DFT results

Calculations on RbCsAg3AuSb2 [Cm] with PBEsol yield a calculated energy gap of 0.60 eV.

Calculations on ZnGaPO [No. 29] with PBEsol (remark: without LO-TO splitting) yield a highest-frequency Γ mode without LO–TO splitting of 481 cm^-1.